Calculated properties

When Sr6Cu7Mn4O10S6 (Cmm2) is calculated with hybrid DFT (HSE06), the calculated band gap is 0.0 eV.